| compound | symmetry | system | theory | result |
|---|---|---|---|---|
| monoclinic CoCu3In2 | Cm | - | HSE06 hybrid DFT | mean density of states in a window of roughly ±0.4 eV centred on EF 0.264 states/eV per atom; spin polarisation near the Fermi level -15.34 %; maximum site-projected spin moment 1.825 Bohr magnetons |
| monoclinic Ba3HfZr2Sb6 | C2/m | - | BEEF-vdW | mean density of states in a window of roughly ±0.4 eV centred on EF 0.304 states/eV per atom |
| MgCdScN | P21/m | Pm order with 56% unlike pairs | HISS | mean density of states in a window of roughly ±0.4 eV centred on EF 0.272 states/eV per atom |
| tetragonal PtTeO | P4/mmm | - | HSE06 hybrid DFT | mean density of states in a window of roughly ±0.4 eV centred on EF 0.356 states/eV per atom |
| trigonal FeMnCo2Pd8 | P-31m | - | DFT (PBEsol) | mean density of states in a window of roughly ±0.4 eV centred on EF 1.031 states/eV per atom; spin polarisation near the Fermi level -40.43 %; maximum site-projected spin moment 3.611 Bohr magnetons |
| rhombohedral MgMnCo2 | R-3m | - | HSEsol | mean density of states in a window of roughly ±0.4 eV centred on EF 0.350 states/eV per atom; spin polarisation near the Fermi level -21.64 %; maximum site-projected spin moment 4.384 Bohr magnetons |
| tetragonal Mg2Mo4NiRh5 | I4/mmm | +1% biaxial strain in the (001) plane | GAM | mean density of states in a window of roughly ±0.4 eV centred on EF 0.747 states/eV per atom |
| tetragonal VWMoMn | P4/nmm | - | DFT (PBEsol) | mean density of states in a window of roughly ±0.4 eV centred on EF 0.619 states/eV per atom; relative energy E_rel (reference: F-43m ordering) 2.668 meV/atom |
| monoclinic Ti2ZrMoSe8 | C2/m | +1.5% biaxial strain in the (100) plane | HSE06 hybrid DFT | mean density of states in a window of roughly ±0.4 eV centred on EF 0.193 states/eV per atom; spin polarisation near the Fermi level 67.65 %; maximum site-projected spin moment 1.805 Bohr magnetons |
| Ga8N4As3Sb | P3m1 | - | DFT (PBEsol) | mean density of states in a window of roughly ±0.4 eV centred on EF 0.202 states/eV per atom |
| monoclinic Al5Te6 | C2/m | - | r2SCAN meta-GGA | mean density of states in a window of roughly ±0.4 eV centred on EF 0.269 states/eV per atom; shear modulus (VRH average) 31.77 GPa; isotropic Young's modulus in the Voigt–Reuss–Hill (VRH) scheme 78.90 GPa; ν_VRH 0.242; speed of sound (longitudinal, polycrystalline) 4.229 km s⁻¹; polycrystalline shear wave velocity 2.468 km s⁻¹ |
| orthorhombic CoPdZnO4 | Imma | - | BEEF-vdW | mean density of states in a window of roughly ±0.4 eV centred on EF 0.377 states/eV per atom |